Calculated properties

Task: estimate the HISS result for rhombohedral YZrTiNi9 (R3m).
Answer: near-Fermi-level density of states (DOS, window half-width ≈ 0.4 eV) 0.574 states/eV per atom

Q: What does r²SCAN+SOC give for tetragonal HfV2In (P4/mmm) (fixed HfZr2In cell)?
A: The near-Fermi-level density of states (DOS, window half-width ≈ 0.2 eV) is 1.022 states/eV per atom, the maximum spin magnetic moment on a single atom is 2.180 μ_B and the largest orbital moment magnitude on any atom is 0.050 μ_B.

Task: estimate the HISS result for Sc3Cu4 (I4/mmm) (+1.6% biaxial strain in the (001) plane, other dimensions held).
Answer: net spin moment 0.13 μB per atom

Task: estimate the GGA-PBEsol result for tetragonal LaFe4Al8 (I4/mmm).
Answer: volume per atom 14.7 Å³ per atom